Computed values

With r²SCAN+D3(BJ)-ATM, we obtain for monoclinic C$_4$H$_2$N$_2$O$_4$ (P2$_1$/c) (at 3 GPa) a calculated direct band gap of 2.420 eV.
With r²SCAN, we obtain for trigonal Ta$_3$NaCs$_2$O$_9$ (P$\bar{3}$m1) a calculated direct band gap of 2.140 eV.